r2SCAN run on ordered CdS0.75Te0.25 in R-3m, no. 166, (11-20) facet, 5.8 Å film finished: average nearest-neighbor distance ⟨d_NN⟩ = 2.708 Å, distance between the top and bottom atomic planes of the slab = 4.402 Å, shortest nearest-neighbor distance = 2.643 Å
PBEsol run on AlN, (10-10) facet, 8.1 Å film (remark: doubtful: it includes the strain energy of another functional's geometry) finished: surface energy γ = 2.27 J/m^2
PBE run on Ta2NbCN2 in Amm2, no. 38 finished: lowest optical phonon frequency at Γ (imaginary shown as negative) = 162.4 1/cm
PBEsol run on TiTaCN in R3m, no. 160, (11-20) facet, 6.1 Å film (remark: doubtful) finished: average DOS within approximately ±0.2 eV of the Fermi level = 0.427 states/eV per atom
SevenNet-0 (machine-learned potential) run on ordered ZnS0.6Se0.4 in Cm, no. 8, I-on-S substitution (IS) (site 2 of 3), 1 in 9 finished: ΔE_sub = 0.84 eV
PBEsol run on Nb2O5 in Pmmn, no. 59, (010) facet, 19.3 Å film finished: surface energy γ = 0.72 J/m^2
r2SCAN run on PtNiGeSi in P21/m, no. 11, (010) facet, 7.1 Å film finished: electron work function = 4.83 eV
HSE06@PBE run on InGaSeTe in P3m1, no. 156, atomically thin sheet, 1 layer (remark: doubtful) finished: EA = 4.46 eV